clean (100) surface of TiN, reaction [C2H6N]* + Ru(dmbd)(CO)3 → [C2H6N]Ru(dmbd)(CO)2* + CO (Ru(dmbd)(CO)3 = tricarbonyl(2,3-dimethylbutadiene)ruthenium) at a full inhibitor layer of bis(dimethylamino)dimethylsilane (bound by SiMe2(NMe2)2 → SiC4H12N* + C2H6N*; 1.1 per nm²), less one molecule per cell,, 1.78 nm² of surface per supercell by optB88-vdW//r2SCAN+rVV10 (remark: not checked against measurements; a lower path may exist; from a constrained structure, not a true saddle) -> transition-state energy (relative to the separated reactants) 1.37 eV, activation barrier (from the adsorbed state) 2.87 eV